Calculated properties

Within r²SCAN, ordered PbZn$_{0.5}$Hg$_{0.5}$Te$_{2}$ (space group P2/m) is found to have a volume of 30.2 Å³ per atom. PdZnC4N4 (space group P42/mcm) (at 3 GPa) was studied in PBEsol, where its volume equals 17.1 Å³ per atom. ordered Si$_{0.5}$Ge$_{0.5}$S$_{2}$ (space group I$\bar{4}$) (-2% (100) biaxial strain) was studied in PBEsol, where its volume equals 21.8 Å³ per atom. Ti$_{3}$PtS$_{8}$ (space group R$\bar{3}$m) (+3% (0001) biaxial strain) was studied in rev-vdW-DF2, where its volume equals 20.2 Å³ per atom.